Simulation summary

crystal, space group, system, functional, remark, result
Al3 As1 P1 Sb1, Cm, "(010) face, 4.1 Å thick film", LDA, -, ionization potential 5.74 eV
Ba2 O6 Pb1 Ti1, P4mm, "neutral titanium self-interstitial, 30-atom supercell, referenced to the pure elements", vdW-DF-C09, doubtful: it includes the strain energy of another functional's geometry, ΔEf -2.72 eV
O4 Ta1 V1, F222, -, r2SCAN, -, unit-cell parameter a 5.506 Å; lattice constant b 5.507 Å; unit-cell parameter c 9.655 Å; crystal density 6.714 g/cm3; mean distance to the closest neighbouring atom 1.982 Å; average distance from Ta to its 6 nearest neighbors 1.982 Å
Ba2AlSb, -, "(010) film, about 10 Å thick (on the ordered crystal's own axes), with As for the outermost Sb", PBE, -, WF 2.72 eV
Se4 Sn1 Zr1, P2/m, -, LDA, -, enthalpy of formation -0.79 eV per atom
Ag3 Cl4 Li1, C2/m, "(100) face, 6.4 Å thick film", LDA (VWN), doubtful: it includes the strain energy of another functional's geometry, surface energy σ 0.28 J/m2
rock-salt tin selenide, Fm-3m, -, PBEsol, -, highest zone-center phonon frequency of the computed cell 90.69 cm-1
C1 S1 Ti1 Zr1, R3m, -, vdW-DF-cx, -, mean density of states in a window of roughly ±0.2 eV centred on EF 0.383 states/eV per atom; average Fermi velocity 3.028 10⁵ m/s
tungsten trisulfide (WS3), P4/ncc, "two-dimensional structure, 1-layer slab", LDA, -, electron affinity 4.80 eV
1T-lithium titanium disulfide, -, -, PBEsol, -, enthalpy of formation -1.52 eV per atom
Hf1 Si4 Ti1, Amm2, -, PBE, doubtful: it includes the strain energy of another functional's geometry, enthalpy of formation -0.57 eV per atom
Cl6 Cs2 Ga1 Na1, R-3m, -, PBE+D3(BJ), doubtful: it includes the strain energy of another functional's geometry, enthalpy of formation -1.80 eV per atom